{"compound": "orthorhombic rhodium(III) oxide hydroxide", "space_group": "No. 31", "method": "r²SCAN+U", "magnetic moment per atom [μ_B/atom]": 0.00}
{"compound": "UHf2Mo2", "space_group": "R-3m", "method": "PBE", "magnetic moment per atom [μ_B/atom]": 0.05}
{"compound": "hexagonal hafnium molybdenum silicide Hf3Mo2Si3", "space_group": "No. 193", "method": "r2SCAN", "magnetic moment per atom [μ_B/atom]": 0.00}
{"compound": "YPt2Al", "space_group": "P63/mmc", "method": "r2SCAN", "magnetic moment per atom [μ_B/atom]": 0.00}
{"compound": "RaAg3(PO4)2", "space_group": "C2/m", "method": "r2SCAN", "magnetic moment per atom [μ_B/atom]": 0.00}
{"compound": "Rb5In4I9", "space_group": "I4/mmm", "method": "r2SCAN", "magnetic moment per atom [μ_B/atom]": 0.00}
{"compound": "rhombohedral barium chromium fluoride BaCrF6", "space_group": "No. 166", "method": "PBE", "magnetic moment per atom [μ_B/atom]": 0.25}
{"compound": "monoclinic lithium nickel rhodium oxide Li3Ni2RhO6", "space_group": "No. 5", "method": "r²SCAN+U", "magnetic moment per atom [μ_B/atom]": 0.17}